DFT results

With DFT-r2SCAN, we obtain for Ag4SiGeS6 (P1) (-1% uniaxial strain along [100]) a longest S–neighbour distance in the first coordination sphere of 2.619 Å and a mean lateral strain ε_lat of 0.350 %.
Calculations on NbW3Mo (Fmm2, #42) (at 6 gigapascals) with DFT-PBEsol yield a density of states N(E) averaged over approximately E_F ± 0.2 eV of 0.443 states/eV per atom.